Bi$_{3}$SbTe$_{6}$ in Cm | LDA (remark: doubtful: it includes the strain energy of another functional's geometry) | formation energy referenced to the R3m phases of Bi$_{2}$Te$_{3}$ and Sb$_{2}$Te$_{3}$ 1.458 meV/atom